Within linear response in r2SCAN, PbPd8 in I4/mmm is found to have an electron-phonon mass enhancement parameter λ at the r2SCAN level of 0.26.

CaPd4Si2 in P4_2/mnm was studied in linear response in r2SCAN, where its electron-phonon mass enhancement parameter λ at the r2SCAN level equals 0.39.